First-principles data

1. monoclinic hafnium dioxide in P2_1/c, W interstitial, spin magnetic moments of 1 and 0 μB in charge states -3 and -4, respectively: HISS (remark: one charge is never the lowest (negative U); such barriers missed their lab check, and real ones can be far lower) Eb,n (classical, CC diagram, q = -3 before capture) 0.18 eV, Marcus barrier height for electron trapping at the defect with charge -3 0.09 eV